Task: estimate the transition-state theory on optB88-vdW//r²SCAN+rVV10 result for the reaction InMe3 → InMe2* + Me* (InMe3 = trimethylindium) on a-Al<sub>2</sub>O<sub>3</sub> (7.2 OH/nm²) (1.11 nm² supercell, gas pressure 10 Pa) (remark: r2SCAN+rVV10 missed its lab check on sticking probabilities; includes a surface proton's move; one patch of a glass that a learned potential made; the product can fall back, so it assumes a further step that takes 1 s; the slab has a lower form; with estimated vibrations).
Answer: base-10 logarithm of the per-site net rate in s⁻¹ at 150 °C, assuming no competing reactions 0.1, base-10 logarithm of the per-site net rate in s⁻¹ at 250 °C, assuming no competing reactions -2.8, base-10 logarithm of the per-site net rate in s⁻¹ at 350 °C, assuming no competing reactions -4.8 and base-10 logarithm of the per-site net rate in s⁻¹ at 450 °C, assuming no competing reactions -6.2

Task: estimate the r²SCAN ΔSCF on r²SCAN+rVV10 geometries result for an N atom (in C6H16NSi; bonded to 2 C and Si) of reacted SiH3(NiPr2) (split into C6H16NSi (on O) and H (on Si)) on dried a-SiO<sub>2</sub> with strained, exposed Si atoms and 1.4 free OH groups per nm² (coverage = 0.69/nm2) (remark: its lab check passed, but had no case like this; one small patch, and a learned potential made the glass; the surface is metastable, as it has a lower form; other products may be lower).
Answer: N 1s binding energy (referenced to the vacuum level of the adsorbate-free surface, calibrated to one measured line) 403.53 eV

Task: estimate the RPBE result for the C11b MoSi<sub>2</sub> (-1 1 -10)/(1 0 1) 56° asymmetric grain boundary (remark: not checked against measurements).
Answer: grain-boundary energy γ<sub>GB</sub> 2.2 J/m²

Q: What does PBEsol + Boltzmann transport with a constant mean free path give for orthorhombic Ba in Cmcm, #63 (r2SCAN-optimized geometry with lattice parameters a < c < b) (remark: the same calculation in r2SCAN missed its lab check; the structure isn't fully relaxed; the lattice has imaginary phonons at 295 K in one or more functionals)?
A: The Hall carrier density at 295 K from the absolute value of the average Hall coefficient is 0.524 ×10²² cm⁻³ and the Hall mobility per nanometre of carrier mean free path (T = 295 K) is 3.62 cm²/Vs.

Q: What does hybrid DFT (HSE06) give for the H–P complex (H<sub>i</sub>–P<sub>Si</sub>) in 4H-SiC (Si_h site, net magnetic moment 0 μB at q = +2 and 1 μB at q = +1, not the lowest-energy form but a metastable one at q = +2) (remark: one charge is never the lowest (negative U); the pair isn't bound at some charges; one vibration describes it poorly; such barriers missed their lab check, and real ones can be far lower)?
A: The classical hole-capture energy barrier from the crossing of the configuration-coordinate curves, initial charge +1 is 0.14 eV.

Task: estimate the dielectric-dependent range-separated hybrid r²SCAN result for free-standing InSe monolayer with Si at the In site (remark: depends on the cell's size; such values missed their lab check).
Answer: acceptor ionization energy (0/-) 3.03 eV, (0/-) level's depth below the conduction band minimum 0.15 eV and ε(0/-1) − E<sub>vac</sub> -3.92 eV

Q: What does harmonic transition-state theory on r²SCAN+rVV10//rev-vdW-DF2 give for the reaction acac* + HI* → Hacac* + I* on Mo(110) (Hacac: acetylacetone (enol), acac: acetylacetonate) (remark: the same calculation in rev-vdW-DF2 missed its lab check on barriers)?
A: The log10 k<sub>fwd</sub> (s⁻¹ per site, unit coverages) at 200 °C is 11.4, the log10 k<sub>fwd</sub> (s⁻¹ per site, unit coverages) at 300 °C is 11.5, the log10 k<sub>fwd</sub> (s⁻¹ per site, unit coverages) at 400 °C is 11.6 and the log10 of the reverse rate constant in s⁻¹ at 300 °C, per site at unit coverages is 1.4.

Task: estimate the HSE06 ΔSCF on r²SCAN+rVV10 geometries result for a surface In atom (bonded to 4 O, and to Cl of the adsorbate; 0.8 Å below the adsorbate-free surface's top heavy atom) beside the adsorbed product of the step HfCl4 → HfCl3* + Cl* on clean In<sub>2</sub>O<sub>3</sub>(111) (bixbyite, space group Ia-3) (coverage = 0.56/nm2) (remark: its lab check passed, but had no case like this; the product may have lower forms).
Answer: In 3d5/2 binding energy shift relative to the substrate peak 0.38 eV

Task: estimate the hybrid DFT (HSE06) result for Ir on Ti's site in anatase TiO2 in I41/amd.
Answer: nearest-neighbor Ir-O distance (charge state +4) 1.77 angstrom, Ir dopant offset from the lattice site at q = +4 0.10 angstrom, nearest-neighbor Ir-O distance (charge state +3) 1.85 angstrom, Ir dopant offset from the lattice site at q = +3 0.00 angstrom, nearest-neighbor Ir-O distance (charge state +2) 1.91 angstrom and Ir dopant offset from the lattice site at q = +2 0.00 angstrom

Task: estimate the r²SCAN+rVV10 result for t-BaTiO<sub>3</sub>(001) (space group P4mm) between Ru-terminated RuAl(001) electrodes in short circuit (single-domain TiO<sub>2</sub>-terminated slab, 17 cation layers thick, CsCl-type RuAl constrained to the slab's in-plane lattice, abrupt contacts, polarization directed away from the contact where layer numbering starts) (remark: not checked against measurements; the electrode is strained by up to 5.9%).
Answer: layer-resolved density of states at E<sub>F</sub> for cation layer 1 0.22 per eV per cation, layer-resolved density of states at E<sub>F</sub> for cation layer 2 0.010 per eV per cation, layer-resolved density of states at E<sub>F</sub> for cation layer 3 0.010 per eV per cation, layer-resolved density of states at E<sub>F</sub> for cation layer 4 0.00019 per eV per cation, layer-resolved density of states at E<sub>F</sub> for cation layer 5 0.00073 per eV per cation and layer-resolved density of states at E<sub>F</sub> for cation layer 6 1e-05 per eV per cation

Task: estimate the r²SCAN+rVV10 on rescaled rev-vdW-DF2 geometries result for the Sb_Ti defect 1.3 Å beneath the Al-terminated (110) surface of Al<sub>3</sub>Ti (Sb displaced from the lattice site after relaxation) (remark: the same calculation in rev-vdW-DF2 missed its lab check on pure metals).
Answer: ΔE for host + SbH<sub>3</sub>(g) → host with Sb in place of one Ti + 3/2 H<sub>2</sub>(g) + Ti(s) 0.56 eV and solute segregation energy (zero at the corresponding site 4.0 Å deep, negative where this site is more stable) -0.77 eV

Task: estimate the r²SCAN with spin–orbit coupling + Boltzmann transport with a constant mean free path result for rock-salt LuS (DFT-r2SCAN optimised crystal structure) (remark: not checked against measurements).
Answer: [ρ(B) − ρ(0)]/ρ(0) (orbital, B ⊥ J, mean of three axes, Bλ = 100 T nm) 0.46 %, [ρ(B) − ρ(0)]/ρ(0) (orbital, B ⊥ J, mean of three axes, Bλ = 1000 T nm) 10 %, three-axis-averaged longitudinal orbital magnetoresistance at Bλ = 100 T·nm 0.13 % and three-axis-averaged longitudinal orbital magnetoresistance at Bλ = 1000 T·nm 1.5 %

Task: estimate the RPBE//rev-vdW-DF2 result for the reaction CHNC* → CH* + CN* on Ir(111).
Answer: intrinsic activation energy of the surface step, from the adsorbed reactant 0.89 eV

Q: What does hybrid DFT (HSE06) give for substitutional Si on the N site in gallium nitride GaN (μ<sub>tot</sub>(q = +2) = 1 μB, μ<sub>tot</sub>(q = +1) = 2 μB, q = +2 in a metastable atomic configuration) (remark: one charge is never the lowest (negative U); the same atoms are lower as another defect; such values missed their lab check)?
A: The PL band width W(0 K) for electron capture by the +2 state is 0.32 eV.

Q: What does LAK on r²SCAN geometries give for ZnO (P63mc) with Ti on 6.25% of the Zn sites (2.6×10²¹ cm⁻³) (periodic array of neutral dopants, at the undoped r2SCAN lattice, no spin-orbit coupling) (remark: not checked against measurements; dopant states pin the Fermi level, so the carrier count is an estimate)?
A: The mean energy of the lowest majority-spin Ti d level in the conduction band (above the valence band edge) is 3.13 eV, the bottom of the lowest majority-spin Ti d level in the conduction band (above the valence band edge) is 2.94 eV, the top of the lowest majority-spin Ti d level in the conduction band (above the valence band edge) is 3.24 eV, the filling fraction of the lowest majority-spin Ti d level resonant with the conduction band is 49 % and the share on Ti of the lowest majority-spin Ti d level in the conduction band is 83 %.

Q: What does a collision-limit estimate on ωB97M-V//PBE0-D3(BJ) give for the gas-phase reaction [BH2(SMe)]2 → 2 BH2(SMe) (remark: not checked against measurements)?
A: The upper limit of log10 k∞ (k∞ in s⁻¹) at 200 °C is 10.5, the upper limit of log10 k∞ (k∞ in s⁻¹) at 300 °C is 12.0 and the upper limit of log10 k∞ (k∞ in s⁻¹) at 400 °C is 13.0.

Q: What does LAK on r²SCAN geometries give for a Zn atom (bonded to 3 O; to 4 O without the defect; 1.45 Å from the defect) at an O vacancy (charge 0; the missing O was bonded to 1 In, 1 Ga and 2 Zn; nearest metals Ga at 1.4 Å, Zn at 1.4 Å, In at 2.5 Å, Zn at 2.7 Å and Zn at 3.4 Å) in In-Ga-Zn oxide (amorphous, 1:3:2 metal atomic ratio) (remark: such values missed their lab check; a learned potential made the glass)?
A: The C_Q(⁶⁷Zn) is 12.8 MHz.

Q: What does r²SCAN+rVV10 give for the etch step (*Si)2(*SiH)Si(NH2) + H2O(g) + H2O(g) → (*Si)2(*SiH)Si(OH) + H2O(g) + NH3(g) (H2O replacing NH2, with a second H2O as the proton's relay) on (2×1)-reconstructed Si(100) surface with one NH<sub>2</sub>/H pair on every dimer and all NH<sub>2</sub> on the same side of the row (simulation cell of 1.18 nm²) (remark: not checked against measurements)?
A: The ΔE<sub>ads</sub> of the co-adsorbed reactant pair (negative if favorable) is -1.16 eV, the reaction energy ΔE<sub>r</sub> (free reactants → free products) is -0.43 eV, the relative energy of the adsorbed product state (separated reactants = 0) is -1.12 eV and the energy change on desorption of both gaseous product molecules is 0.69 eV.

Task: estimate the ωB97X-D3(BJ) result for the bimolecular gas-phase addition step SiH<sub>4</sub> + WOCl<sub>4</sub> → WH(SiH<sub>3</sub>O)Cl<sub>4</sub>.
Answer: ΔS<sub>r</sub>(T = 298 K, P = 1 bar) -126.6 J/(mol K) and ΣZPE(products) − ΣZPE(reactants) 10.7 kJ mol⁻¹

Q: What does PBEsol + a wind-force scattering model give for the hop of a host Si atom into an adjacent Si vacancy in orthorhombic platinum silicide PtSi in Pnma, #62 (jump distance 2.86 Å, fractional displacement (-0.36, -0.5, -0.17)) (remark: the same calculation in r2SCAN missed its lab check; the crystal distorts easily, so it may depend on the cell; its sign is often wrong in transition metals)?
A: The wind effective charge–resistivity product K for current along the hop direction (negative if the atom is pushed with the electrons) is -65 uOhm cm, the electron-wind parameter K (Z*<sub>w</sub> ρ) for I ∥ a, counted negative when the wind drives the atom along the electron flow is -39 uOhm cm and the effective wind charge number times resistivity, K, current along the b axis (negative if the atom is pushed with the electrons) is -103 uOhm cm.

Q: What does spin-polarized r²SCAN+rVV10 on geometries relaxed without spin give for a shorted capacitor of wurtzite Al0.67Sc0.33N (0001) on Pt(111) and under Al(111) (8 cation planes thick, ordered alloy with zigzag chains of the rarer cation, fcc Pt and fcc Al strained to fit the film, abrupt single-domain model, polarized toward the top interface) (remark: the same calculation in HSE06 missed its lab check)?
A: The electron Schottky barrier height with polarization pointing away from the interface is 1.73 eV, the electron SBH at the interface on the head side of the polarization vector is 1.02 eV, the hole injection barrier at the electrode from which the polarization points away is 1.38 eV and the φ<sub>Bp</sub> at the interface where P points from the film into the electrode is 2.08 eV.

Task: estimate the transition-state theory on r²SCAN+rVV10 result for the reaction [C8H17O3P]H* + MoCl5 → [C8H17O3P]MoCl4* + HCl at a full inhibitor layer of octylphosphonic acid (bound by OctPO3H2 + NH2* → PC8H18O3* + NH3; 4.3 per nm²) on amorphous Si<sub>3</sub>N<sub>4</sub> with surface densities of 4.3 NH<sub>2</sub> and 4.3 NH per nm² (1.16 nm² supercell, gas pressure 10 Pa) (remark: not checked against measurements; from a constrained structure, not a true saddle; its edge-sharing tetrahedra may be unusually reactive; one patch of a glass that a learned potential made; the products lie above the transition state; the slab has a lower form; with estimated vibrations).
Answer: k<sub>B</sub> T² d ln k/dT for the reaction from the adsorbed state at 400 °C 2.10 eV, log10 of the pre-exponential factor for the reaction from the adsorbed state in s⁻¹ at 400 °C 10.7, log10(k/s⁻¹) from the adsorbed state at 400 °C -5.1 and log10 of the reactive sticking coefficient at 400 °C -18.6

Task: estimate the r²SCAN+rVV10 result for one Ne atom in amorphous Si2N2O (at one cell's bottleneck, in a ring of 5 Si, 4 N and 1 O atoms, centred 1.85 Å from the nearest atom of the undisturbed glass, closest contact Ne to O 2.19 Å, at the transition state) (remark: a learned potential made the glass).
Answer: rigid-host harmonic ω<sub>max</sub> of the guest 470 cm-1 and 2nd highest harmonic frequency of the guest (host atoms fixed) 300 cm-1

Task: estimate the LAK on r²SCAN geometries result for an O atom (bonded to 2 In, 1 Ga and 1 Zn; 3.43 Å from the defect) at interstitial H (charge -1; as H on metal; nearest metals Ga at 1.7 Å, Zn at 1.7 Å, In at 3.0 Å, Ga at 3.0 Å and In at 3.2 Å) in In-Ga-Zn oxide (amorphous, 2:2:1 metal atomic ratio) (remark: such values missed their lab check; a learned potential made the glass; usually not the lowest form at this charge; includes a lasting rearrangement of the glass).
Answer: ¹⁷O C_Q 1.65 MHz